DFT results

r2SCAN, against HSE06's band edges predicts that the Sn_V defect in cubic V₂TiO₇ (space group Pa3̄) has a donor level below the CBM of 2.09 eV, an energy of the defect's acceptor level (E_VBM = 0) of 1.34 eV and a deepest defect energy level (above the VBM or below the CBM, whichever is closer) of 1.34 eV.
r2SCAN, against HSE06's band edges gives the Mgᵢ defect in triclinic InZn₃AgS₅ (space group P1) a donor level below the CBM of 0.56 eV and a deepest defect energy level (above the VBM or below the CBM, whichever is closer) of 0.56 eV.